Formula & Space group & System & Functional & Remark & ¹⁷⁷Hf principal hyperfine coupling constant (smallest in magnitude) [MHz] & Intermediate-magnitude principal value of the ¹⁷⁷Hf hyperfine tensor [MHz] & Largest-magnitude principal value of the ¹⁷⁷Hf hyperfine tensor [MHz] \\
\hline
HfO2 & Pca21 & La on Hf's site next to Zr on Hf's site, charge 0, spin 1/2, about C1 symmetry, nucleus: Hf with 7 O at 2.02 to 2.25 Å, 2.1 Å from the atom with the most spin & HSE & a lower, rearranged state exists; the electron may be partly the host's own; the isotropic part lacks core polarization & -23.4 & -25.1 & -26.9 \\